[r2SCAN0] CaO4Ru (space group I41/a, #88): theoretical band gap Eg = 3.25 eV
[HSE] O2SSrZr (space group P4mm, #99): theoretical band gap Eg = 4.20 eV
[GW (G₀W₀@PBEsol)] PtRu (space group Pm-3m, #221), at the lattice parameters of RuAl: theoretical band gap Eg = 0.00 eV
[PBE0-1/3] Al2PSb (space group R3m, #160), under 4 GPa: theoretical band gap Eg = 1.87 eV
[LDA+SOC] TaV (space group Pm-3m, #221), SL with (m, n) = (1, 1): theoretical band gap Eg = 0.00 eV
[HSE] In2Te (space group R-3m, #166): theoretical band gap Eg = 0.00 eV
[TM] Zr3TiN2 (space group Amm2): theoretical band gap Eg = 0.00 eV
[SG4] GeTiV (space group P4/nmm, #129): theoretical band gap Eg = 0.00 eV